DFT results

Crystal	Space group	System	Functional	Quadrupole coupling constant e²qQ/h of ⁷⁵As [MHz]	Spin density integrated over the atom's Voronoi cell [electrons]
zinc-blende gallium arsenide	F-43m, #216	manganese substituting for gallium, charge 0, spin 2, about C3v symmetry, nucleus: As with 3 Ga at 2.43 to 2.44 Å and 1 Mn at 2.52 Å, 2.52 Å from the atom with the most spin	PBEsol on HSE06 geometries	-25.3	-0.060